DFT results

r2SCAN gives Nb on the Ta site in TaVWN$_{3}$ (P$\bar{6}$) (Nb doping level: 25%) an a of 5.098 Å, a lattice constant c of 2.815 Å, an average bond length at the dopant site (6 nearest neighbors) of 2.146 Å and a change in cell volume per atom of -0.018 %.